Computed values

BaHfTe2 (space group Pm, No. 6) | DFT-r2SCAN | net magnetic moment μ: 0.00 Bohr magnetons per atom
Mn2PdSi (space group Fm-3m) | DFT-r2SCAN | density ρ: 7.14 g cm⁻³ | energy relative to competing phases: 173 meV/atom | crystal binding energy relative to isolated atoms: 4.11 eV atom⁻¹ | density of states at the Fermi level: 0.45 per eV per atom
NaBa2BiO (space group P4/mmm, No. 123) | r²SCAN+rVV10 | G: 29 GPa | Young's modulus (Y): 72 GPa
Ti7Mn8In (space group Pm-3m, No. 221) | DFT-r2SCAN | maximum on-site magnetic moment: 2.97 μB | net magnetization: 0.62 T | Fermi-level spin polarization magnitude: 51 %
Ti2RuSi (space group Cmc21, No. 36) | DFT-r2SCAN | cell volume per atom: 14.7 A^3/atom
CoBe3O (space group P-4m2), no spin | DFT-r2SCAN | G: 109 GPa | Young's modulus (Y): 270 GPa
BeGe2P2 (space group C2, No. 5) | r²SCAN+rVV10 | heat of formation: -0.25 eV atom⁻¹
Cs2AgBi(100) slab (space group Cmcm, No. 63) | r²SCAN+rVV10 | specific surface energy: 0.23 J m-2